DFT results

[HSE06 on r2SCAN geometries] glassy InGaZnO4, Zn atom (bonded to 4 O; 3.87 Å from the defect) at an O vacancy holding two H (charge 0; as two H on metals; the missing O was bonded to 3 In and 1 Zn; nearest metals In at 1.8 Å, Zn at 2.0 Å, In at 2.2 Å, In at 2.6 Å and Ga at 3.5 Å) (remark: such values missed their lab check; a learned potential made the glass; includes a lasting rearrangement of the glass): quadrupole coupling C_Q of ⁶⁷Zn = 27.0 MHz